## wurtzite AlN (P63mc), Ir on Al's site, charge +1, spin 1/2, about C1 symmetry, nucleus: Al with 4 N at 1.87 to 1.92 Å, 3.17 Å from the atom with the most spin
PBEsol on HSE06 geometries results
remark: the isotropic part lacks core polarization
isotropic component of the aluminum-27 hyperfine interaction: 23.7 MHz
²⁷Al dipolar hyperfine coupling b (A_∥ = a_iso + 2b): 1.43 MHz

## sapphire (Al₂O₃), C incorporated on the O sublattice neighboring Y incorporated on the Al sublattice, charge -1, spin 1/2, about C1 symmetry, nucleus: Al with 5 O at 1.88 to 2.07 Å and 1 C at 1.89 Å, 1.89 Å from the atom with the most spin
PBEsol on HSE06 geometries results
remark: the isotropic part lacks core polarization
isotropic component of the aluminum-27 hyperfine interaction: -39.5 MHz
²⁷Al dipolar hyperfine coupling b (A_∥ = a_iso + 2b): 1.19 MHz